Task: estimate the r2SCAN meta-GGA result for BaAu6Ge3 (R3).
Answer: ω_p 3.48 eV, square root of the mean-square Fermi velocity 4.72 ×10⁵ m/s, ρ·λ 20.6 ×10⁻¹⁶ Ω m², lowest plasma frequency ω_p 3.42 eV, Drude plasma energy (maximum over directions) 3.60 eV and resistivity–mean free path product along the best axis 19.1 ×10⁻¹⁶ Ω m²

Q: What does r2SCAN meta-GGA give for La4FeAg (C2/c, monoclinic)?
A: The ω_p is 1.80 eV, the square root of the mean-square Fermi velocity is 2.07 ×10⁵ m/s, the ρ·λ is 34.5 ×10⁻¹⁶ Ω m², the lowest plasma frequency ω_p is 1.68 eV, the Drude plasma energy (maximum over directions) is 1.96 eV and the resistivity–mean free path product along the best axis is 30.4 ×10⁻¹⁶ Ω m².

Task: estimate the r2SCAN meta-GGA result for Zr4NiBi2 (I4/mcm, tetragonal).
Answer: ω_p 1.94 eV, square root of the mean-square Fermi velocity 2.02 ×10⁵ m/s, ρ·λ 30.5 ×10⁻¹⁶ Ω m², lowest plasma frequency ω_p 1.90 eV, Drude plasma energy (maximum over directions) 2.04 eV and resistivity–mean free path product along the best axis 23.6 ×10⁻¹⁶ Ω m²

Q: What does r2SCAN meta-GGA give for RhPd2Be3 (P4/mmm, tetragonal)?
A: The ω_p is 5.99 eV, the square root of the mean-square Fermi velocity is 10.7 ×10⁵ m/s, the ρ·λ is 15.1 ×10⁻¹⁶ Ω m², the lowest plasma frequency ω_p is 5.82 eV, the Drude plasma energy (maximum over directions) is 6.07 eV and the resistivity–mean free path product along the best axis is 14.8 ×10⁻¹⁶ Ω m².

Task: estimate the r2SCAN meta-GGA result for BaIrCu2 (R3m).
Answer: ω_p 3.97 eV, square root of the mean-square Fermi velocity 5.59 ×10⁵ m/s, ρ·λ 18.0 ×10⁻¹⁶ Ω m², lowest plasma frequency ω_p 2.13 eV, Drude plasma energy (maximum over directions) 4.62 eV and resistivity–mean free path product along the best axis 13.1 ×10⁻¹⁶ Ω m²

Task: estimate the r2SCAN meta-GGA result for Au2RhIn (I-4m2, tetragonal).
Answer: ω_p 5.97 eV, square root of the mean-square Fermi velocity 8.75 ×10⁵ m/s, ρ·λ 12.2 ×10⁻¹⁶ Ω m², lowest plasma frequency ω_p 5.01 eV, Drude plasma energy (maximum over directions) 7.53 eV and resistivity–mean free path product along the best axis 7.69 ×10⁻¹⁶ Ω m²

Q: What does r2SCAN meta-GGA give for VFeRuAl (F-43m, cubic)?
A: The ω_p is 0.92 eV, the square root of the mean-square Fermi velocity is 2.53 ×10⁵ m/s and the ρ·λ is 154 ×10⁻¹⁶ Ω m².

Task: estimate the r2SCAN meta-GGA result for PdBr3F (C2/m, monoclinic).
Answer: ω_p 3.67 eV, square root of the mean-square Fermi velocity 7.43 ×10⁵ m/s, ρ·λ 30.4 ×10⁻¹⁶ Ω m², lowest plasma frequency ω_p 1.42 eV, Drude plasma energy (maximum over directions) 6.01 eV and resistivity–mean free path product along the best axis 12.6 ×10⁻¹⁶ Ω m²

Task: estimate the r2SCAN meta-GGA result for Sr2YPd4Ga3 (P-4m2, tetragonal).
Answer: ω_p 3.59 eV, square root of the mean-square Fermi velocity 4.20 ×10⁵ m/s, ρ·λ 17.3 ×10⁻¹⁶ Ω m², lowest plasma frequency ω_p 2.22 eV, Drude plasma energy (maximum over directions) 4.11 eV and resistivity–mean free path product along the best axis 13.6 ×10⁻¹⁶ Ω m²

Task: estimate the r2SCAN+rVV10 result for CdBiSb (C2/m, monoclinic).
Answer: ω_p 6.68 eV, square root of the mean-square Fermi velocity 10.8 ×10⁵ m/s, ρ·λ 12.9 ×10⁻¹⁶ Ω m², lowest plasma frequency ω_p 6.28 eV, Drude plasma energy (maximum over directions) 6.97 eV and resistivity–mean free path product along the best axis 11.5 ×10⁻¹⁶ Ω m²

Q: What does r2SCAN meta-GGA give for Mn6Rh5Pt (Immm, orthorhombic)?
A: The ω_p is 3.66 eV, the square root of the mean-square Fermi velocity is 3.77 ×10⁵ m/s, the ρ·λ is 15.6 ×10⁻¹⁶ Ω m², the lowest plasma frequency ω_p is 2.38 eV, the Drude plasma energy (maximum over directions) is 4.41 eV and the resistivity–mean free path product along the best axis is 10.4 ×10⁻¹⁶ Ω m².

Task: estimate the r2SCAN meta-GGA result for NiGa2 (Fm-3m, cubic).
Answer: ω_p 8.56 eV, square root of the mean-square Fermi velocity 10.4 ×10⁵ m/s and ρ·λ 7.04 ×10⁻¹⁶ Ω m²